We ran r2SCAN-L on PbSnCdSe3 (Imm2, #44) (cell parameters taken from PbSnZnSe3) and found that its calculated band gap is 0.00 eV. When CdPb2SnS4 (C2/m, #12) (cell parameters taken from MgPb2SnS4) is calculated with r2SCAN, the calculated band gap is 0.64 eV. When InAlPSb (P3m1, #156) is calculated with QSGW, the calculated band gap is 1.07 eV. When C2H5F6N2Sb (P21/c, #14) is calculated with HSE06+D3, the calculated band gap is 6.96 eV. We ran MN15 on Sn6H18F2N2Pd (C2/m, #12) (P = 1.5 GPa) and found that its calculated band gap is 5.10 eV. When Au3Pd (I4/mmm, #139) is calculated with HSE06, the calculated band gap is 0.00 eV. We ran HSE06 on Mo4CuGeC2 (P-6m2) (on the lattice of Mo4AuGeC2) and found that its calculated band gap is 0.00 eV. We ran DSH on ZrSn2O6 (P-31m, #162) and found that its calculated band gap is 5.94 eV. When MgCoSn2 (Cmcm, #63) (cell parameters taken from MgIrSn2) is calculated with revTPSS, the calculated band gap is 0.00 eV. When Sn2Pt3SSe9 (Cm) is calculated with HSE06+D3, the calculated band gap is 1.11 eV. When MgCdGe2As4 (P1) is calculated with r2SCAN+D3(BJ), the calculated band gap is 0.66 eV. When HgCoC4N4Se4 (I-4, #82) ((001) plane strained biaxially by +1.6%, remaining dimensions unchanged) is calculated with HSE06 (remark: doubtful: the k-points may have missed a band edge, or a crossing of bands), the calculated band gap is 3.20 eV.